Computed values

| compound | symmetry | case | measured | theory | remark | result |
|---|---|---|---|---|---|---|
| SiO2(0.7 nm)/HfO2(2.1 nm)/TiN heterostructure having 1 Al and 2 Zr in its capping plane, 3 atom(s) missing from its oxygen plane, 4 missing from its contact plane and 1 O incorporated in its second plane | - | - | - | Our DFT code (PBE) | - | V_GS(th) 0.0303 V; log10 gate leakage -4.00 A/cm²; sheet carrier concentration in the channel 10.0 10¹²/cm²; gate effective work function 4.24 eV; work of separation per unit area 8.56 J m-2 |
| H–Si–NH–Si–OH surface dimer under −1% strain | - | - | - | Quantum ESPRESSO (PBE, equivalent core) | - | O(1s) core-electron binding energy shift 0.35 eV; Si(2p) core-electron binding energy shift at the left atom 0.95 eV |
| LaNiIn4 | Cmcm | (110) surface, no spin | - | r²SCAN | - | γ_surf 0.93 J m-2 |
| PaSiTe | Pmma | - | - | r²SCAN | - | D_calc 8.56 g/cm³; energy relative to competing phases 68 meV/atom; energy of cohesion 5.16 eV atom⁻¹; DOS at E_F 0.50 per eV per atom |
| sodium tin selenide (Na2Sn2Se3) | P-3m1, no. 164 | - | - | r²SCAN+rVV10 | - | magnetic moment per atom 0.00 μB per atom |
| Tl3AsTeS2 | P2_12_12_1, no. 19 | - | - | HSE06+D3 | - | calculated band gap 1.33 eV |
| TiN on nitride planes Al·Al·Al·Al·Al·Al·Al·Al·Al on GaN at −2.4% strain, In in channel plane 4 | - | - | - | PBEsol | planes in order from the GaN | sheet electron density 18.3 10¹²/cm²; averaged barrier height φ_avg 1.93 eV; minimum nitride-plane buckling 0.60 Å; depth of the 2DEG 7.94 Å; energy difference between subbands 1.18 eV |
| α-MnAs | P63/mmc | (10-10) surface | - | RPBE | - | hydrogen adsorption energy calculated with the RPBE functional -0.11 eV |
| defect chalcopyrite MgGa2Se4 | - | (100)-oriented surface | - | band alignment in G0W0 (on r²SCAN's bands) | - | G₀W₀ ionisation potential (IP) 7.93 eV; depth of the G0W0 quasiparticle conduction band edge below the vacuum level 4.44 eV |
| ScAlO3 perovskite | - | - | - | DD-r²SCANH | - | calculated band gap 7.66 eV |
| Li4B3N3Te2 | P321, no. 150 | - | - | r²SCAN | - | CBM effective mass 0.76 m0 |
| ScRu3C | Pm-3m | - | - | r²SCAN | - | formation energy per atom -0.30 eV atom⁻¹ |
| HfO2: the (−111) surface of monoclinic HfO2 with 1 O and 4 H added, structure 08e428 | - | - | - | Our DFT code (PBEsol) | - | relative energy (starting structure = 0) -2.57 eV |
| cesium barium iodide (CsBaI3) | Cmcm, no. 63 | - | CsBaI3 (phase not stated): density 4.8 g/cm³ (single crystal, Eu-doped) | r²SCAN+rVV10 | - | D_calc 4.27 g/cm³; energy of cohesion 3.42 eV atom⁻¹ |
| yttrium indium fluoride (YInF6) | P2_1/m, no. 11 | - | - | r²SCAN+rVV10 | - | CBM effective mass 0.60 m0 |
| ThAgAu2 | P63/mmc | - | - | r²SCAN | - | V/N 22.2 Å3/atom |